Calculated properties

Q: What does r2SCAN give for Co at the coincidence interface of Rh(111) with Si-terminated 3C-SiC(111) (most stable site, one solute atom per 0.75 nm², matched at 4:3 surface cells, rotated by 30°, SiC strained by 0.7% and 0.7%) (remark: an idealized interface, with no sites tried inside the SiC)?
A: The distance from the Co solute to the nearest Rh atom is 2.62 Å, the distance from the Co solute to the nearest C atom is 2.73 Å, the distance from the Co solute to the nearest Si atom is 2.84 Å, the QTAIM charge of the Co solute is 0.49 e, the Hirshfeld spin moment of the Co solute is 2.09 μB and the cobalt solute atomic volume from Voronoi analysis is 13.9 Å³.

Q: What does r2SCAN give for Co at the Σ3 (111)[1-10] symmetric tilt grain boundary in fcc Rh (most stable site, one solute atom per 0.75 nm²)?
A: The distance from the Co solute to the nearest Rh atom is 2.66 Å, the QTAIM charge of the Co solute is 0.48 e, the Hirshfeld spin moment of the Co solute is 2.20 μB and the cobalt solute atomic volume from Voronoi analysis is 13.4 Å³.